Calculated properties

Within DFT-PBEsol, the band of the symmetric Si-H stretch of SiH3 bonded to Si (one mode per cell) at the reacting site after the step Si2H6(g) → Si2H5* + H* (at the two atoms of one dimer (bare Si and bare Ge)) on Si (001) (2×1 phase, H-capped elsewhere) (cell area 2.4 nm²) (remark: not checked against measurements; the product may have lower forms) is found to have an absolute IR intensity A per cell (E-field perpendicular to the surface) of 1.2 km/mol.
Within DFT-PBEsol, the band of the antisymmetric deformation of CH3 bonded to C (2 modes per cell) at the reacting site after the step O-H* + Si(nPr)Cl3 → O-Si(nPr)Cl2* + HCl on amorphous SiO2 with 4.1 OH/nm² (cell area 1.5 nm²) (remark: not checked against measurements; one small patch, and a learned potential made the glass; the product may have lower forms) is found to have an absolute IR intensity A per cell (E-field perpendicular to the surface) of 6.7 km/mol.